DFT results

Within HSE, Cs3RbS2 (space group P-4m2, tetragonal) (pressurized to 1.5 GPa) is found to have a calculated direct gap Eg,dir of 2.994 eV.
InGa3PSb3 (space group Pmm2, orthorhombic) (at the lattice parameters of InAl3PSb3) was studied in r2SCAN+rVV10, where its calculated direct gap Eg,dir equals 0.155 eV.
Within vdW-DF3-opt1, Cs3RbTe2 (space group P-4m2) (+1.5% biaxial strain in the (001) plane, other dimensions held) is found to have a calculated direct gap Eg,dir of 1.694 eV.
HfTi2Fe3Al6 (space group Imm2, orthorhombic) (at the lattice parameters of HfTi2Ru3Al6) was studied in HSE, where its calculated direct gap Eg,dir equals 0.744 eV.
Within HSE, calcium titanate (CaTiO3) (space group R-3, rhombohedral) is found to have a calculated direct gap Eg,dir of 5.485 eV. Experimentally, CaTiO3 (orthorhombic perovskite, Pnma) has a smallest direct gap of 3.5 eV (Gamma-Gamma, approximate).
Within HSE, pyrochlore calcium pyrotantalate (pressurized to 5 GPa) is found to have a calculated direct gap Eg,dir of 3.805 eV.
Within HSE, TlHF2 (space group R-3m, rhombohedral) (under uniaxial strain of +1% in the [0001] direction, other dimensions fixed) is found to have a calculated direct gap Eg,dir of 5.664 eV.
Within SCAN, BaPb2F6 (space group Immm, orthorhombic) (pressurized to 7.5 GPa) is found to have a calculated direct gap Eg,dir of 5.209 eV.